DFT results

formula; space group; method; result
Mg₂Rh₃Bi; P3̄m1, no. 164; DFT-r2SCAN; calculated band gap including spin-orbit coupling 0.00 eV
La₃Mn₂Sn₇; Cmmm, no. 65; DFT-r2SCAN; calculated band gap including spin-orbit coupling 0.00 eV
Sc3Mg3Pt2; P-62m; DFT-r2SCAN; calculated band gap including spin-orbit coupling 0.00 eV
HfAl₂; Fd3̄m, no. 227; DFT-r2SCAN; calculated band gap including spin-orbit coupling 0.00 eV
Au3Bi2Sb; Cmcm; DFT-HSE06; calculated band gap including spin-orbit coupling 0.00 eV
LaIr₂B₂; Fddd, no. 70; DFT-r2SCAN; calculated band gap including spin-orbit coupling 0.00 eV
Sc₆InSn; P4/mmm, no. 123; DFT-r2SCAN; calculated band gap including spin-orbit coupling 0.00 eV
LaTaIr₂Al; I4̄m2, no. 119; DFT-r2SCAN; calculated band gap including spin-orbit coupling 0.00 eV
SrAu₄Ga₂Sn; R3̄m, no. 166; DFT-r2SCAN; calculated band gap including spin-orbit coupling 0.00 eV
Y₂IrPdAl₄; Amm2, no. 38; DFT-r2SCAN; calculated band gap including spin-orbit coupling 0.00 eV
Ag2SbS3; Immm; DFT-r2SCAN; calculated band gap including spin-orbit coupling 0.00 eV
TaNiP8; P-31c; DFT-r2SCAN; calculated band gap including spin-orbit coupling 0.00 eV
ThRhAs; P63mc; DFT-HSE06; calculated band gap including spin-orbit coupling 0.00 eV
Sc8CTe3S3; R-3m; DFT-HSE06; calculated band gap including spin-orbit coupling 0.00 eV
HfCo₆Ga₅; Cmmm, no. 65; DFT-r2SCAN; calculated band gap including spin-orbit coupling 0.00 eV
La₂Ir₅Ga₄; Fmmm, no. 69; DFT-r2SCAN; calculated band gap including spin-orbit coupling 0.00 eV
Ta₄Ga₂N; Pbam, no. 55; DFT-r2SCAN; calculated band gap including spin-orbit coupling 0.00 eV
BaCaSn; P6̄2m, no. 189; DFT-r2SCAN; calculated band gap including spin-orbit coupling 0.00 eV
BaCaMg2Sn2; P-3m1; DFT-HSE06; calculated band gap including spin-orbit coupling 0.00 eV
Bi2NiRhO8; P2/m; r2SCAN+U; calculated band gap including spin-orbit coupling 0.00 eV
Sr2MgPt3As4; P-4m2; DFT-HSE06; calculated band gap including spin-orbit coupling 0.00 eV
rocksalt ThGe; -; DFT-HSE06; calculated band gap including spin-orbit coupling 0.00 eV
PbTiO₃; P2₁/m, no. 11; DFT-HSE06; "calculated band gap including spin-orbit coupling 3.86 eV; calculated E_g^dir (with SOC) 3.86 eV"
HfZrCu₂Ge₄; P4mm, no. 99; DFT-r2SCAN; calculated band gap including spin-orbit coupling 0.00 eV